Within r2SCAN, CsCl-type CdLa is found to have an average volume of lanthanum atoms by Bader partitioning of 27.2 Å^3 and an average volume of cadmium atoms by Bader partitioning of 33.5 Å^3.

Within r2SCAN+U, CrInO3 (R-3, #148) is found to have an average volume of indium atoms by Bader partitioning of 11.8 Å^3, an average volume of chromium atoms by Bader partitioning of 7.9 Å^3 and an average volume of oxygen atoms by Bader partitioning of 12.1 Å^3.

Within r2SCAN, Ga5PtSc (P4/mmm, #123) is found to have an average volume of scandium atoms by Bader partitioning of 11.3 Å^3, an average volume of platinum atoms by Bader partitioning of 22.7 Å^3 and an average volume of gallium atoms by Bader partitioning of 17.4 Å^3.

Within r2SCAN, Cu3LaCa (Cmcm, #63) is found to have an average volume of calcium atoms by Bader partitioning of 16.3 Å^3, an average volume of lanthanum atoms by Bader partitioning of 23.1 Å^3 and an average volume of copper atoms by Bader partitioning of 23.4 Å^3.

Within r2SCAN, Sc6Zn3Al (P21/m) is found to have an average volume of scandium atoms by Bader partitioning of 13.7 Å^3, an average volume of zinc atoms by Bader partitioning of 28.1 Å^3 and an average volume of aluminum atoms by Bader partitioning of 32.9 Å^3.

Within r2SCAN, Nb4BaO11 (P6_322, #182) is found to have an average volume of barium atoms by Bader partitioning of 22.6 Å^3, an average volume of niobium atoms by Bader partitioning of 9.1 Å^3 and an average volume of oxygen atoms by Bader partitioning of 13.6 Å^3.

Within r2SCAN, LaRhPdIn (P-6m2) is found to have an average volume of lanthanum atoms by Bader partitioning of 21.6 Å^3, an average volume of rhodium atoms by Bader partitioning of 22.2 Å^3, an average volume of palladium atoms by Bader partitioning of 21.7 Å^3 and an average volume of indium atoms by Bader partitioning of 20.7 Å^3.

ordered SrZr0.5Ti0.5O3 (I4/m, #87) was studied in r2SCAN, where its average volume of strontium atoms by Bader partitioning equals 16.1 Å^3, its average volume of zirconium atoms by Bader partitioning equals 9.7 Å^3, its average volume of titanium atoms by Bader partitioning equals 6.7 Å^3 and its average volume of oxygen atoms by Bader partitioning equals 13.4 Å^3.

Within r2SCAN, Rh2PtTe2 (Ibam, #72) is found to have an average volume of platinum atoms by Bader partitioning of 18.5 Å^3, an average volume of rhodium atoms by Bader partitioning of 17.3 Å^3 and an average volume of tellurium atoms by Bader partitioning of 20.5 Å^3.

Within r2SCAN+rVV10, HoTe3 (Cmcm) is found to have an average volume of holmium atoms by Bader partitioning of 17.0 Å^3 and an average volume of tellurium atoms by Bader partitioning of 33.8 Å^3.

Zn5Cu3Y2 (P-4m2, #115) was studied in r2SCAN, where its average volume of yttrium atoms by Bader partitioning equals 16.1 Å^3, its average volume of copper atoms by Bader partitioning equals 16.8 Å^3 and its average volume of zinc atoms by Bader partitioning equals 17.2 Å^3.

Ir4Ti4Zr5 (I4/m, #87) was studied in r2SCAN, where its average volume of zirconium atoms by Bader partitioning equals 15.9 Å^3, its average volume of titanium atoms by Bader partitioning equals 11.5 Å^3 and its average volume of iridium atoms by Bader partitioning equals 29.7 Å^3.

Within r2SCAN, Bi3W2SbO12 (P1) is found to have an average volume of bismuth atoms by Bader partitioning of 18.6 Å^3, an average volume of tungsten atoms by Bader partitioning of 9.0 Å^3, an average volume of antimony atoms by Bader partitioning of 17.6 Å^3 and an average volume of oxygen atoms by Bader partitioning of 13.2 Å^3.

gamma-NiZrH3 was studied in r2SCAN, where its average volume of zirconium atoms by Bader partitioning equals 12.4 Å^3, its average volume of nickel atoms by Bader partitioning equals 12.2 Å^3 and its average volume of hydrogen atoms by Bader partitioning equals 4.9 Å^3.

HfNa2SeS2 (C2/m, #12) was studied in r2SCAN, where its average volume of sodium atoms by Bader partitioning equals 9.2 Å^3, its average volume of hafnium atoms by Bader partitioning equals 12.7 Å^3, its average volume of selenium atoms by Bader partitioning equals 35.9 Å^3 and its average volume of sulfur atoms by Bader partitioning equals 32.1 Å^3.

Within r2SCAN, Y5PdAl4 (P4/mmm) is found to have an average volume of yttrium atoms by Bader partitioning of 17.2 Å^3, an average volume of palladium atoms by Bader partitioning of 28.4 Å^3 and an average volume of aluminum atoms by Bader partitioning of 28.9 Å^3.

Within r2SCAN, Ga3Ti5S (P6_3/mcm, #193) is found to have an average volume of titanium atoms by Bader partitioning of 11.6 Å^3, an average volume of gallium atoms by Bader partitioning of 22.3 Å^3 and an average volume of sulfur atoms by Bader partitioning of 17.5 Å^3.

Sn2PdRuSr (P4/nmm, #129) was studied in r2SCAN, where its average volume of strontium atoms by Bader partitioning equals 19.3 Å^3, its average volume of ruthenium atoms by Bader partitioning equals 22.6 Å^3, its average volume of palladium atoms by Bader partitioning equals 25.1 Å^3 and its average volume of tin atoms by Bader partitioning equals 23.6 Å^3.

AuAg4Mg (C2/m, #12) was studied in r2SCAN, where its average volume of magnesium atoms by Bader partitioning equals 6.1 Å^3, its average volume of silver atoms by Bader partitioning equals 19.0 Å^3 and its average volume of gold atoms by Bader partitioning equals 22.3 Å^3.

La3NiIr2Sn3 (P-62m) was studied in r2SCAN, where its average volume of lanthanum atoms by Bader partitioning equals 20.9 Å^3, its average volume of nickel atoms by Bader partitioning equals 16.7 Å^3, its average volume of iridium atoms by Bader partitioning equals 26.6 Å^3 and its average volume of tin atoms by Bader partitioning equals 23.9 Å^3.

Ir5RuY6 (Immm, #71) was studied in r2SCAN, where its average volume of yttrium atoms by Bader partitioning equals 13.7 Å^3, its average volume of ruthenium atoms by Bader partitioning equals 23.7 Å^3 and its average volume of iridium atoms by Bader partitioning equals 26.4 Å^3.

Y4In2O (I4/mmm) was studied in r2SCAN, where its average volume of yttrium atoms by Bader partitioning equals 18.1 Å^3, its average volume of indium atoms by Bader partitioning equals 45.2 Å^3 and its average volume of oxygen atoms by Bader partitioning equals 13.7 Å^3.

Within r2SCAN+rVV10, K4Pu3HfS8 (R-3m) is found to have an average volume of potassium atoms by Bader partitioning of 20.8 Å^3, an average volume of plutonium atoms by Bader partitioning of 21.1 Å^3, an average volume of hafnium atoms by Bader partitioning of 13.0 Å^3 and an average volume of sulfur atoms by Bader partitioning of 31.4 Å^3.

PdCoSb6 (C2/m, #12) was studied in r2SCAN+rVV10, where its average volume of cobalt atoms by Bader partitioning equals 13.8 Å^3, its average volume of palladium atoms by Bader partitioning equals 19.9 Å^3 and its average volume of antimony atoms by Bader partitioning equals 27.1 Å^3.

Within r2SCAN+U, Mn3K2O7 (P-1, #2) is found to have an average volume of potassium atoms by Bader partitioning of 19.7 Å^3, an average volume of manganese atoms by Bader partitioning of 6.8 Å^3 and an average volume of oxygen atoms by Bader partitioning of 13.5 Å^3.

Tl3CuZn2F9 (C2/m) was studied in r2SCAN+U, where its average volume of thallium atoms by Bader partitioning equals 24.0 Å^3, its average volume of copper atoms by Bader partitioning equals 9.0 Å^3, its average volume of zinc atoms by Bader partitioning equals 8.6 Å^3 and its average volume of fluorine atoms by Bader partitioning equals 12.5 Å^3.

orthorhombic Cu2GeSe3 (Imm2) was studied in r2SCAN, where its average volume of copper atoms by Bader partitioning equals 15.0 Å^3, its average volume of germanium atoms by Bader partitioning equals 17.2 Å^3 and its average volume of selenium atoms by Bader partitioning equals 27.4 Å^3.

Within r2SCAN, Ag2FeLa8 (C2/m, #12) is found to have an average volume of lanthanum atoms by Bader partitioning of 30.4 Å^3, an average volume of iron atoms by Bader partitioning of 31.7 Å^3 and an average volume of silver atoms by Bader partitioning of 34.1 Å^3.

PdTlF6 (P-1, #2) was studied in r2SCAN, where its average volume of thallium atoms by Bader partitioning equals 15.3 Å^3, its average volume of palladium atoms by Bader partitioning equals 12.1 Å^3 and its average volume of fluorine atoms by Bader partitioning equals 14.3 Å^3.

ordered MgIn0.5Ga4.5 (P4/mmm, #123) was studied in r2SCAN, where its average volume of magnesium atoms by Bader partitioning equals 6.3 Å^3, its average volume of indium atoms by Bader partitioning equals 21.0 Å^3 and its average volume of gallium atoms by Bader partitioning equals 21.1 Å^3.

NpAg2Rb2Se4 (C2/m, #12) was studied in r2SCAN+rVV10, where its average volume of rubidium atoms by Bader partitioning equals 27.7 Å^3, its average volume of silver atoms by Bader partitioning equals 20.1 Å^3, its average volume of neptunium atoms by Bader partitioning equals 20.4 Å^3 and its average volume of selenium atoms by Bader partitioning equals 33.4 Å^3.

In2PtI8 (C2/m, #12) was studied in r2SCAN+rVV10, where its average volume of platinum atoms by Bader partitioning equals 24.3 Å^3, its average volume of indium atoms by Bader partitioning equals 22.0 Å^3 and its average volume of iodine atoms by Bader partitioning equals 48.1 Å^3.